Calculations on SnPdBa (001) (space group #14) (BaSn termination above Pd) with r²SCAN yield an isotropic surface stress f (tensile positive) of 0.7 N/m.

With r²SCAN, we obtain for SnMn<sub>3</sub>N antiperovskite (111) (half a layer of N termination above Mn<sub>3</sub>Sn) an isotropic surface stress f (tensile positive) of 1.0 N/m.

With r²SCAN, we obtain for AlHf<sub>2</sub> (101) (space group #140) (Hf termination above Al) an isotropic surface stress f (tensile positive) of 2.1 N/m.

With r2SCAN+U, we obtain for palladium cobaltate delafossite (01-12) (O termination above CoPd) an isotropic surface stress f (tensile positive) of 1.1 N/m.

Calculations on Al<sub>7</sub>Ag<sub>2</sub>CaSr<sub>2</sub> (10-11) (space group #166) (half a layer of Ca termination above Al) with r²SCAN yield an isotropic surface stress f (tensile positive) of 1.0 N/m.

With r2SCAN+U, we obtain for SrMnO<sub>4</sub>B (100) (space group #62) (O termination above B) an isotropic surface stress f (tensile positive) of -0.1 N/m.

With r²SCAN, we obtain for the (110) surface of PrO (space group Fm-3m) (ending in PrO over PrO) an isotropic surface stress f (tensile positive) of 1.4 N/m.

With r²SCAN, we obtain for the (0001) surface of CaSnO3 (space group R-3) (ending in Ca over 3 O) an isotropic surface stress f (tensile positive) of -0.1 N/m.

With r²SCAN, we obtain for BiBa<sub>4</sub>O<sub>6</sub> (01-12) (space group #167) (half a layer of Bi termination above O) an isotropic surface stress f (tensile positive) of 1.1 N/m.

Calculations on CuBS<sub>2</sub> (10-1) (space group #4) (B termination above S) with r²SCAN yield an isotropic surface stress f (tensile positive) of -0.3 N/m.

Calculations on L21 FeCo<sub>2</sub>Ge (100) (half a layer of FeGe termination above 2 Co) with r²SCAN yield an isotropic surface stress f (tensile positive) of 3.0 N/m.

With r²SCAN, we obtain for Sn<sub>6</sub>Mn<sub>6</sub>Hf (0001) (space group #191) (half a layer of Sn termination above Sn) an isotropic surface stress f (tensile positive) of 1.0 N/m.

Calculations on Sn<sub>2</sub>Ta (010) (space group #70) (half a layer of Ta<sub>2</sub>Sn<sub>2</sub> termination above Sn) with r²SCAN yield an isotropic surface stress f (tensile positive) of 1.2 N/m.

Calculations on the (01-15) surface of AuRhS2 (space group R-3m) (ending in half a plane of Au over S) with r²SCAN yield an isotropic surface stress f (tensile positive) of 0.6 N/m.

Calculations on Ta<sub>2</sub>Ge (001) (space group #62) (Ta termination above Ge) with r²SCAN yield an isotropic surface stress f (tensile positive) of 1.3 N/m.

With r²SCAN, we obtain for In<sub>5</sub>MgY<sub>6</sub> (001) (space group #65) (half a layer of MgIn<sub>2</sub> termination above 3 Y) an isotropic surface stress f (tensile positive) of 0.8 N/m.

Calculations on GaK<sub>3</sub>Te<sub>3</sub> (010) (space group #14) (KTe termination above KTe and K) with r2SCAN+rVV10 yield an isotropic surface stress f (tensile positive) of -0.1 N/m.

Calculations on TiHf<sub>3</sub>Sb<sub>2</sub> (101) (space group #71) (half a layer of Hf termination above Sb) with r²SCAN yield an isotropic surface stress f (tensile positive) of 2.2 N/m.

With r²SCAN, we obtain for SnLaO (101) (space group #129) (Sn termination above O) an isotropic surface stress f (tensile positive) of 0.1 N/m.

Calculations on the (001) surface of In3SbTe2 (space group Immm) (ending in half a plane of InSb over In) with r2SCAN+rVV10 yield an isotropic surface stress f (tensile positive) of 0.2 N/m.

Calculations on a (01-12) slab of cesium nonachlorodithallate(III) (space group #167) (half a layer of Cl termination above Cs) with r2SCAN+rVV10 yield an isotropic surface stress f (tensile positive) of 0.2 N/m.

With r²SCAN, we obtain for Co<sub>2</sub>Ho<sub>3</sub>Ge<sub>3</sub> (100) (space group #63) (Co2Ho3Ge3 termination above Co2Ho3Ge3) an isotropic surface stress f (tensile positive) of 1.3 N/m.

With r²SCAN, we obtain for PtPd<sub>3</sub>S<sub>4</sub> (100) (space group #84) (half a layer of Pd termination above Pd and 2 S) an isotropic surface stress f (tensile positive) of 0.2 N/m.

With r²SCAN, we obtain for Zr<sub>3</sub>Sr<sub>5</sub>F<sub>22</sub> (001) (space group #18) (Sr termination above Sr and 2 F) an isotropic surface stress f (tensile positive) of 0.0 N/m.

Calculations on Cu<sub>2</sub>CaSrAs<sub>2</sub> (10-12) (space group #164) (As termination above Cu) with r²SCAN yield an isotropic surface stress f (tensile positive) of 0.1 N/m.

Calculations on Fe<sub>2</sub>Y<sub>2</sub>B<sub>2</sub>C (20-1) (space group #12) (B termination above Fe) with r²SCAN yield an isotropic surface stress f (tensile positive) of 0.5 N/m.

With r²SCAN, we obtain for Rh<sub>3</sub>ScSi<sub>7</sub> (10-11) (space group #167) (half a layer of RhSi termination above Si, Si, RhSi and Sc) an isotropic surface stress f (tensile positive) of 0.9 N/m.

Calculations on the (110) surface of LaPt (space group Cmcm) (ending in Pt over La) with r²SCAN yield an isotropic surface stress f (tensile positive) of 0.8 N/m.

With r²SCAN, we obtain for the (001) surface of Ba2Pd2Ga3 (space group C2/m) (ending in half a plane of Ga over Pd) an isotropic surface stress f (tensile positive) of 0.2 N/m.

With r²SCAN, we obtain for copper iron tin sulfide (110) (space group #111) (half a layer of Cu termination above S) an isotropic surface stress f (tensile positive) of 0.4 N/m.

Calculations on Sb<sub>2</sub>TeSe<sub>5</sub> (010) (space group #63) (2 Se termination above 2 Se and 2 Sb) with r2SCAN+rVV10 yield an isotropic surface stress f (tensile positive) of -0.1 N/m.

With r2SCAN+rVV10, we obtain for BiCsGeS<sub>4</sub> (100) (space group #14) (BiS<sub>2</sub> termination above S) an isotropic surface stress f (tensile positive) of -0.1 N/m.